{"formula": "Mn2Ag2AlS6", "sg": "C2/m", "xc": "DFT (PBEsol)", "net magnetic moment μ [μB/atom]": 0.45}
{"formula": "Ti8V3CrIr4", "sg": "Pm-3m", "xc": "WC", "net magnetic moment μ [μB/atom]": 0.29}